DFT results

DFT (PBEsol) run on FeGaNbNi in I4̄m2, neutral Fe antisite on the Nb site, cell size N_atoms = 32 finished: density of states within about 0.4 eV of the Fermi level = 0.705 states/eV per atom, spin polarisation near the Fermi level = -0.66 %, net spin moment of the cell = 3.168 μB, largest spin moment on one atom = 2.453 μB
r2SCAN meta-GGA run on BCl₁₂Sc₇ in R3̄ finished: density of states within about 0.4 eV of the Fermi level = 0.455 states/eV per atom
mBEEF run on Nb₄O₅ in P4₂/nmc, substitutional Sb on the Nb site, substituted fraction x = 1/16 (remark: doubtful: a missing or small moment may come from starting with too little spin, or none) finished: density of states within about 0.4 eV of the Fermi level = 0.320 states/eV per atom
PBEsol+SOC run on B₄CrFeNb₄ in P4/m finished: density of states within about 0.4 eV of the Fermi level = 0.431 states/eV per atom, largest spin moment on one atom = 1.680 μB, largest orbital moment on one atom, in size = 0.052 μB, energy of mixing from Nb2FeB2 and Nb2CrB2 in the P4/mbm structure = -3.625 meV/atom
DFT (PBEsol) run on Ta3Ru4Al in R-3m, Nb substituting for Ta (8-fold site), 1 in 12 finished: density of states within about 0.4 eV of the Fermi level = 0.774 states/eV per atom
HSE12s run on La₂MgPt₃Zn₄ in P4̄m2, neutral La antisite on the Zn site (site 2 of 3), cell size N_atoms = 30 finished: density of states within about 0.4 eV of the Fermi level = 0.475 states/eV per atom
DFT (PBEsol) run on Si6CGe5 in Pm, neutral Si vacancy (site 2 of 6), 24-atom cell finished: density of states within about 0.4 eV of the Fermi level = 0.200 states/eV per atom
r2SCAN meta-GGA run on Fe₂Ni₃Pd₂Pt₃ in P1 finished: density of states within about 0.4 eV of the Fermi level = 0.743 states/eV per atom, spin polarisation near the Fermi level = -55.49 %, largest spin moment on one atom = 3.328 μB, energy of mixing from FePdNi3 and FePdPt3 in the P-1 structure = -35.27 meV/atom
r2SCAN meta-GGA run on YCu4Ga8 in C2/m finished: density of states within about 0.4 eV of the Fermi level = 0.265 states/eV per atom
DFT (PBEsol) run on δ-tungsten mononitride in P6̄m2, substitutional La on the W site, doped with 25% lanthanum finished: density of states within about 0.4 eV of the Fermi level = 0.346 states/eV per atom
v2-sregTM run on SrPtZn in P4/nmm, neutral Pt vacancy, 24-atom cell finished: density of states within about 0.4 eV of the Fermi level = 0.454 states/eV per atom
DFT (PBEsol) run on ferrosoferric oxide (Fe₃O₄) in Amm2, substitutional Re on the Fe site (site 1 of 2), substituted fraction x = 1/18 (remark: doubtful: it relaxed to a cell whose proportions differ from the given one's by over 8%) finished: density of states within about 0.4 eV of the Fermi level = 0.621 states/eV per atom, spin polarisation near the Fermi level = -15.00 %, net spin moment of the cell = 3.125 μB, largest spin moment on one atom = 3.447 μB
r2SCAN meta-GGA run on AgSn2Sb3 in Cc, In substituting for Sn (site 2 of 2), 1 in 12 finished: density of states within about 0.4 eV of the Fermi level = 0.194 states/eV per atom
r2SCAN+SOC run on CLa₃Pb in R3̄m finished: density of states within about 0.4 eV of the Fermi level = 0.515 states/eV per atom
HSE06 hybrid DFT run on TiNb2Sn in P42/mmc, neutral Ti vacancy, 32-atom cell (remark: doubtful: the average over energy may be far from the value at the Fermi level itself, and can even change the other way) finished: density of states within about 0.4 eV of the Fermi level = 0.878 states/eV per atom
r2SCAN+rVV10 run on Fe₃Ni₁₁PdPt in Pmm2, substitutional Ru on the Fe site (site 1 of 3), substituted fraction x = 1/6 finished: density of states within about 0.4 eV of the Fermi level = 0.819 states/eV per atom, spin polarisation near the Fermi level = -62.98 %, net spin moment of the cell = 35.76 μB, largest spin moment on one atom = 3.295 μB